DFT results

Within r2SCAN+rVV10, In on Ge's site in Ge4SeS3 [P-1] (an ordered alloy, on the 2i site with 3 S neighbours at a mean 2.44 Å) (remark: this charge state isn't settled) is found to have a shortest In–S separation, defect charge +1 of 2.56 Å and an In dopant offset from the lattice site at q = +1 of 0.52 Å.